Computed values

Task: estimate the r²SCAN result for Pt diffusion via vacancies in tungsten carbide (WC) in P6̄m2 (substituting for W, as a complex with a vacant W site) (remark: this method missed its lab check).
Answer: activation energy for diffusion with a frozen-in vacancy concentration 3.15 eV

Q: What does optB86b-vdW on r2SCAN geometries give for Co diffusion via vacancies in rhodium aluminide (RhAl) in Pm3̄m (substituting for Al, as a complex with a vacant Al site) (remark: the same calculation in r2SCAN missed its lab check)?
A: The activation energy for diffusion with a frozen-in vacancy concentration is 2.59 eV.